| Compound | Symmetry | Case | Functional | Remark | Net spin on all the Ga atoms [electrons] | Net spin on all the In atoms [electrons] | Net spin on all the N atoms [electrons] | Net spin on all the O atoms [electrons] | Net spin on all the Zn atoms [electrons] |
|---|---|---|---|---|---|---|---|---|---|
| monoclinic InGaZnO4 | P2/m | N–vacancy defect pair (N_O–Va_O), row-ordered Ga/Zn, charge state 0, S = 1/2, at the O site (2 Ga + 2 Zn, average distance 1.99 Å) and the O site (2 Ga + 2 Zn, average distance 2.03 Å), approximately C1 symmetry | DD-PBE0 on HSE06 geometries | this charge is never the stable one | 0.33 | 0.02 | 0.06 | 0.35 | 0.24 |